Computed values

* CCCC adsorbed on the Si-terminated C54 TiSi₂(111) surface: rev-vdW-DF2 (remark: this method missed its lab check; the surface itself rearranges) E_f (vs. CH₄(g), H₂(g)) 6.93 eV